Within HSE06, Cu(i) in Mg3CdTe4 (P-43m, #215) (alloy with ordered site occupancies) is found to have a dNN(Cu–Te) at q = +1 of 2.72 Å and a dNN(Cu–Cd) at q = -1 of 2.52 Å. Cu(i) in Bi3SbTe6 (R-3m, #166) (alloy with ordered site occupancies) was studied in HSE06, where its dNN(Cu–Te) at q = +1 equals 2.60 Å.